DFT results

PBE0-D3(BJ)/SMD//B3LYP-D4 gives the aqueous oxidation of the Si-Ge bond of Si(GeH3)3-GeH3 (a cluster model of SiGe) by H2O2 with HF (3 further explicit waters, etchant at 1 mol/L, its parts already together, one-step oxidation) (remark: this method missed its lab check) a Gibbs energy change ΔG for forming the prereaction complex from the separated reactants at 25 °C of 21.2 kJ mol⁻¹, a Gibbs energy of the transition state relative to the separated reactants (Si-O forms, Ge-O forms, Si-Ge breaks, O-O breaks and 4 H transfers, 25 °C) of 134.5 kJ mol⁻¹ and a Gibbs energy ΔG of the post-reactive complex relative to the reactants at infinite separation (25 °C) of -371.5 kJ mol⁻¹. LC-ωPBE-D3(BJ)/SMD//B3LYP-D4 predicts that the aqueous reaction Zr(OSiH3)2(OH)-OSiH3 + F⁻ (Zr–O cleavage, Zr silicate cluster model) (3 additional explicit water molecules, 1 M etchant, pathway in which the metal first binds the incoming group) (remark: this method missed its lab check; includes the metal's uptake of water; the metal may hold too few waters; forms with a further bridge, which can be much lower, were left out) has a Gibbs energy change ΔG for forming the prereaction complex from the separated reactants at 25 °C of -14.6 kJ mol⁻¹, a Gibbs free energy change at 25 °C from the separated reactants to transition state 1 (Zr-F bond-forming step) of 21.2 kJ mol⁻¹, a Gibbs free energy of the first intermediate (bond intact, new non-water ligand on the metal) relative to the separated reactants at 25 °C of -50.1 kJ mol⁻¹, a Gibbs energy ΔG at 25 °C of transition state 2 (2 hydrogen transfers) referenced to infinitely separated reactants of -10.7 kJ mol⁻¹, a ΔG(separated reactants → Int2) at 25 °C, with the bond still intact and a new ligand other than water on the metal of -22.0 kJ mol⁻¹ and a TS3 free energy vs. free reactants (Zr-O bond rupture, 25 °C) of 2.0 kJ mol⁻¹.